Simulation summary

clean CoSi2(111) with the surface stacking sequence Si/Co/Si, surface Si atom (bonded to 3 Co and 2 Si, and to Cl and Nb of the adsorbate; level with the adsorbate-free surface's top heavy atom; one of 2 alike) beside reacted NbCl5 (split into Cl3Nb (on Co and Si) and 2 × Cl (on Si)), at a coverage of 0.91/nm² | r2SCAN+rVV10 (remark: other products may be lower) | shortest Si–Co bond length: 2.22 Å | length of the longest silicon–cobalt bond: 2.30 Å | minimum Si–Si bond length: 2.53 Å | longest Si-Si bond distance: 2.55 Å | Si–Cl bond length to the adsorbate: 2.18 Å | Si–Nb bond length to the adsorbate: 2.64 Å